First-principles data

Pd3Ge4 (C2/m) | PBEsol | density of states within about 0.4 eV of the Fermi level: 0.372 states/eV per atom
Cs2MgBrCl3 (Immm) | MACE-MPA-0+D3(BJ) (machine-learned potential) | volume: 33 Å³ per atom
Mg7NiO8 (P4/mmm) | PBEsol+DMFT | largest lasting moment of a d shell in the paramagnet: 1.879 μB | largest instantaneous moment of a d shell: 1.910 μB
PtS2 (Fd-3m), (0 0 1)-oriented surface, film 7.5 angstroms in thickness | MACE-MPA-0+D3(BJ) (machine-learned potential) | surface energy: 1.1 J/m²
CdSiAs2 (P-4m2), Al substituting for Si, site fraction 1/8 | r2SCAN | substitution energy: -1.0 eV
HfPtSi (P2_1/m), neutral interstitial Pt, relative to the pure elements, supercell of 36 atoms | r2SCAN | defect formation energy: 3.9 eV
Sc5As4Se (Immm), neutral Sc-site vacancy (site 1 of 3), relative to the pure elements, supercell of 30 atoms | PBEsol | defect formation energy: 3.9 eV
Cd3TeSe2 (C2) | r2SCAN (remark: doubtful: it includes the strain energy of another functional's geometry) | energy of mixing from CdTe and CdSe in the P3121 structure: 12.50 meV/atom
MgLa2Si2 (P4/mbm), neutral La vacancy, 30-atom cell | OFR2 | density of states within about 0.4 eV of the Fermi level: 0.539 states/eV per atom
Pd7Cu (Fm-3m), Fe substituting for Cu, site fraction 1/4 | PBEsol | lattice constant a: 7.695 Å | mean distance from the doped site to its 12 nearest neighbours: 2.712 Å | change in volume per atom: 0.182 %
TiCoNiZn (F-43m), (1 1 0)-oriented surface, film 6.1 angstroms in thickness | PBEsol | work function: 4.6 eV
BeSe (P-3m1), S substituting for Se, site fraction 1/18 | DD-r2SCANH | calculated widest gap near the Fermi level: 4.543 eV | calculated gap between filled and empty levels: 4.543 eV [observed: undoped BeSe (F-43m): band gap = 4.2 eV]
Fe8Ga (Immm) | r2SCAN | density of states within about 0.4 eV of the Fermi level: 0.633 states/eV per atom | spin polarisation near the Fermi level: -47.42 % | largest spin moment on one atom: 2.781 μB
Ca3Rh8In (Cm), neutral Ca-on-Rh antisite (site 4 of 4), 36-atom cell, from the pure elements | rev-vdW-DF2 (remark: doubtful: it includes the strain energy of another functional's geometry) | defect formation energy: 1.2 eV
stannite Ag2CdGeSe4 (I-42m), (1 0 0)-oriented surface, film 11.7 angstroms in thickness | HISS+SOC | electron affinity: 4.9 eV
Cs2PaF7 (C2/c), (0 0 1)-oriented surface, film 3.5 angstroms in thickness | PBEsol | calculated band gap: 4.5 eV
Nb4AuZnC2 (P-6m2), neutral Zn vacancy, 32-atom cell, from the pure elements | HSE06 (remark: doubtful: it includes the strain energy of another functional's geometry) | defect formation energy: 2.7 eV
MgZrPdZn (F-43m), neutral Zr-on-Mg antisite defect, relative to the pure elements, supercell of 32 atoms | r2SCAN+SOC | defect formation energy: 0.6 eV
Ca2MgAu4Ga3 (P-4m2), neutral Au-site vacancy (site 3 of 3), relative to the pure elements, supercell of 30 atoms | HSE06 (remark: doubtful: it includes the strain energy of another functional's geometry) | defect formation energy: 1.5 eV
MgHg4SeTe4 (Imm2), (100) surface, 9.1 Å film | rSCAN | ionization potential: 5.3 eV
W3CrB4 (Imm2), (1 0 0)-oriented surface, film 7.7 angstroms in thickness | SG4 | density of states within about 0.2 eV of the Fermi level: 0.665 states/eV per atom
Ca3Cu7Zn2 (R-3m) | r2SCAN | density of states within about 0.4 eV of the Fermi level: 0.448 states/eV per atom | shear modulus (Hill average): 25.30 GPa | Young's modulus (Hill average): 68.69 GPa | elastic constant C11: 104.8 GPa | elastic constant C12: 66.54 GPa | elastic constant C13: 62.11 GPa
AuAgIn (I4mm), (1 1 0)-oriented surface, film 7.6 angstroms in thickness | HSE06 | work function: 4.5 eV
Ag2SiS3 (P2_1/c), Sb substituting for S (site 3 of 3), site fraction 1/12 | r2SCAN | net spin moment of the cell: 1 μB | largest spin moment on one atom: 0.194 μB